DFT results

* RbK3Te2Br8I4 (space group Pm): MN15 theoretical band gap 3.93 eV
* Sr3PbGe2Se8 (space group C2): r2SCAN mean distance from Sr to its 8 nearest neighbours 3.315 Å, mean distance from Pb to its 8 nearest neighbours 3.291 Å
* Hf-Zr-Al compound HfZrAl4 (space group F-43m), neutral vacancy on the Zr sublattice (VZr), 24-atom supercell: LDA (VWN) density of states within about 0.4 eV of the Fermi level 0.423 states/eV per atom
* Fe-Co-Pd compound Fe2CoPd3 (space group P4/mmm), (101) slab, slab thickness = 10.3 Å: HSE06 net magnetic moment 1.66 μB/atom
* Zr-Ag compound ZrAg2 (space group I4/mmm), substitutional Ti on the Zr site (TiZr), substituted fraction x = 1/9: MACE-MPA-0 (machine-learned potential) substitution energy 0.38 eV
* In4La2PtLi (space group Pm): r2SCAN lattice constant a 4.759 Å, lattice constant b 7.376 Å, lattice constant c 6.014 Å, density 8.046 g/cm³, mean distance to the nearest neighbour 2.926 Å, mean distance from In to its 12 nearest neighbours 3.267 Å
* niobium vanadium sulfide (NbV3S12) (space group P1): vdW-DF2 (remark: doubtful: it includes the strain energy of another functional's geometry) formation energy -0.75 eV/atom
* Pd-Ag-Cu-In compound Pd2AgCuIn (space group R3m), (11-20) slab, slab thickness = 7.2 Å: HSE06 (remark: doubtful: it includes the strain energy of another functional's geometry) surface energy 0.86 J/m2
* hafnium titanium platinum antimonide (HfTi2Pt4Sb4) (space group I-42m), substitutional Nb on the Ti site (NbTi), substituted fraction x = 1/8: PBEsol (remark: doubtful) net spin moment of the cell 0.224 μB, largest spin moment on one atom 0.086 μB
* Mn-Fe-Co-Ni compound MnFe5CoNi5 (space group P4mm): LDA (remark: doubtful: it includes the strain energy of another functional's geometry) formation energy -0.01 eV/atom
* Ba-Cu-Au-Zn compound Ba4CuAu2Zn (space group Cm): PBEsol mean distance from Au to its 2 nearest neighbours 2.867 Å, mean distance from Cu to its 2 nearest neighbours 2.629 Å
* NaBaSr3Ta3O12 (space group R-3m): HSE06 (remark: doubtful: the cell and its end members may not have kept one structure) energy of mixing from NaBa4Ta3O12 and NaSr4Ta3O12 in the Im-3m structure 1.451 meV/atom
* Ag-Ga-Sn compound Ag14GaSn (space group Amm2), neutral vacancy on the Ag sublattice (VAg) (site 1 of 7), 32-atom supercell: PBEsol density of states within about 0.4 eV of the Fermi level 0.300 states/eV per atom
* Lu2C3N6 (space group R-3c), substitutional Cd on the Lu site (CdLu), substituted fraction x = 1/8: PBEsol (remark: doubtful: the moment doesn't fit the electron count, so bands are partly filled on this k-mesh) net spin moment of the cell 0.751 μB, largest spin moment on one atom 0.029 μB
* K2SiP2 (space group Ibam), substitutional Ge on the Si site (GeSi), substituted fraction x = 1/6: r2SCAN lattice constant a 6.870 Å, lattice constant b 12.99 Å, lattice constant c 6.135 Å, mean distance from the doped site to its 4 nearest neighbours 2.345 Å, change in volume per atom 0.764 %
* TaZn3 (space group P63/mmc), (0001) surface, 11.1 Å film: r2SCAN+SOC density of states within about 0.2 eV of the Fermi level 0.555 states/eV per atom
* tantalum tungsten boride (Ta2WB2) (space group P4/mbm), (100) slab, slab thickness = 15.2 Å: r2SCAN+SOC surface energy 3.94 J/m2
* Hf-Ti-Ga compound HfTi5Ga6 (space group Immm), neutral Ti-on-Ga antisite (TiGa) (next to 4 Ga, 1 Hf and 7 Ti), 36-atom supercell: PBEsol density of states within about 0.4 eV of the Fermi level 0.794 states/eV per atom
* CuGe2As3 (space group Imm2): PBEsol (remark: without LO-TO splitting) highest zone-center phonon frequency 272 cm-1
* Zr-Co-Al compound Zr2Co3Al (space group P6_3/mmc), (10-10) slab, slab thickness = 13.1 Å: HSE06 work function 3.68 eV
* Hf6ZrC3N4 (space group C2/m): r2SCAN lattice constant a 5.623 Å, lattice constant b 3.246 Å, lattice constant c 18.62 Å
* cubic perovskite strontium metasilicate, substitutional Mo on the Si site (MoSi), substituted fraction x = 1/8: mBEEF (remark: doubtful: differences from other cells or methods may come from unequal k-meshes, smearings or other settings) largest spin moment on one atom 1.658 μB
* barium bismuth selenide (Ba8Bi5Se) (space group I-4), neutral vacancy on the Bi sublattice (VBi) (site 2 of 2), 28-atom host supercell, chemical potentials taken from the elemental phases: r2SCAN+SOC (remark: doubtful: it includes the strain energy of another functional's geometry) formation energy 2.14 eV
* NbWMo2Se8 (space group Cm), neutral H interstitial, 24-atom cell: HSE06 density of states within about 0.4 eV of the Fermi level 0.240 states/eV per atom